Compound  Symmetry  Functional  Remark  Result
Ruddlesden-Popper dibarium stannate  -  Boltzmann equation in r²SCAN  -  fractional contribution of intermode tunnelling to κph at T = 300 K from the phonon Boltzmann equation in r2SCAN 3.49 %; κL,max/κL,min at 300 K (r2SCAN, BTE) 1.34; smallest principal value of the lattice thermal conductivity tensor at 300 K calculated with the r²SCAN functional 5.00 W m⁻¹ K⁻¹; mean ratio of phonon line width to phonon frequency at 300 K (DFT-BTE, r2SCAN) 2.33 %; average κL at 300 K (BTE, r2SCAN) 6.13 W m⁻¹ K⁻¹
NaZn2Bi2  P-3m1  r²SCAN+rVV10  -  density 7.15 g cm⁻³; formation energy ΔEcp relative to the most competing phases 61 meV per atom; E_coh 2.03 eV atom⁻¹; total DOS at the Fermi energy 0.33 per eV per atom
orthorhombic LiSi3B  Pnma  r²SCAN  -  atomic volume 14.3 Å³ per atom
cubic InPaO3  Pm-3m  r²SCANh  without LO-TO splitting  highest phonon wavenumber at q = 0 (without LO–TO splitting) 407 cm-1